Computed values

Within r2SCAN meta-GGA, Y-substituted wurtzite Al₀.₈₃Sc₀.₁₇N (8.33% cation-site substitution) (cell and ions relaxed to zero stress, single Al₃₆Sc₈Y₄N₄₈ SQS cell) is found to have a longitudinal sound speed along c at open circuit of 9.07 km/s. Lu-substituted wurtzite Ga₀.₇₅Sc₀.₂₅N (8.33% cation-site substitution) (cell and ions relaxed to zero stress, single Ga₃₂Sc₁₂Lu₄N₄₈ SQS cell) was studied in DFT-LDA (remark: not checked against measurements), where its longitudinal sound speed along c at open circuit equals 6.57 km/s. Within r2SCAN+rVV10, wurtzite Al₀.₆₇Sc₀.₃₃N with 4.17% Zn and 4.17% Ti on the cation sublattice (cell and ions relaxed to zero stress, single Al₂₈Sc₁₆Ti₂Zn₂N₄₈ SQS cell) is found to have a longitudinal sound speed along c at open circuit of 8.44 km/s. Within r2SCAN meta-GGA, wurtzite GaN with 4.17% Sr and 4.17% Zr on the cation sublattice (cell and ions relaxed to zero stress, single Ga₄₄Sr₂Zr₂N₄₈ SQS cell) (remark: not checked against measurements) is found to have a longitudinal sound speed along c at open circuit of 7.56 km/s. Lu-substituted wurtzite GaN (8.33% cation-site substitution) ((0001)-oriented film at 0% biaxial strain, single Ga₄₄Lu₄N₄₈ special quasirandom structure) was studied in DFT (PBEsol) (remark: not checked against measurements), where its longitudinal sound speed along c at open circuit equals 7.13 km/s. Within r2SCAN meta-GGA, Lu-substituted wurtzite AlN (16.7% cation-site substitution) ((0001)-oriented film at -1% biaxial strain, single Al₄₀Lu₈N₄₈ special quasirandom structure) (remark: not checked against measurements) is found to have a longitudinal sound speed along c at open circuit of 8.34 km/s. wurtzite AlN with 16.7% Mg and 16.7% Ti on the cation sublattice ((0001)-oriented film at -2% biaxial strain, single Al₃₂Mg₈Ti₈N₄₈ special quasirandom structure) was studied in r2SCAN meta-GGA (remark: not checked against measurements), where its longitudinal sound speed along c at open circuit equals 9.95 km/s. Within r2SCAN meta-GGA, Ga-substituted wurtzite Al₀.₇₅Sc₀.₂₅N (16.7% cation-site substitution) ((0001)-oriented film at +1% biaxial strain, single Al₂₈Sc₁₂Ga₈N₄₈ special quasirandom structure) (remark: not checked against measurements) is found to have a longitudinal sound speed along c at open circuit of 8.66 km/s. wurtzite GaN with 8.33% Mg and 8.33% Zr on the cation sublattice ((0001)-oriented film at 0% biaxial strain, single Ga₄₀Mg₄Zr₄N₄₈ special quasirandom structure) was studied in DFT (PBEsol) (remark: not checked against measurements), where its longitudinal sound speed along c at open circuit equals 7.42 km/s. Zr-doped wurtzite Al₀.₇₅Sc₀.₂₅N with Zr on 6.25% of cation sites and charge-compensating vacancies on 2.08% of cation sites ((0001)-oriented film at -3% biaxial strain, single Al₃₂Sc₁₂Zr₃N₄₈ special quasirandom structure) was studied in DFT (PBEsol) (remark: not checked against measurements), where its longitudinal sound speed along c at open circuit equals 8.70 km/s. wurtzite GaN with 2.08% Li and 4.17% Hf on the cation sublattice (cell and ions relaxed to zero stress, single Ga₄₅Hf₂LiN₄₈ SQS cell) was studied in DFT-LDA (remark: not checked against measurements), where its longitudinal sound speed along c at open circuit equals 7.65 km/s. Within DFT (PBEsol), Gd-substituted wurtzite GaN (33.3% cation-site substitution) ((0001)-oriented film at -2% biaxial strain, single Ga₃₂Gd₁₆N₄₈ special quasirandom structure) (remark: not checked against measurements) is found to have a longitudinal sound speed along c at open circuit of 5.89 km/s.